First-principles data

According to DFT (LDA), SnTiZrPb<sub>3</sub>O<sub>9</sub> in Pm has a ΔE<sub>mix</sub> vs. Pm Pb<sub>3</sub>ZrTi<sub>2</sub>O<sub>9</sub> and Pm Pb<sub>3</sub>ZrSn<sub>2</sub>O<sub>9</sub> of -0.738 meV atom⁻¹.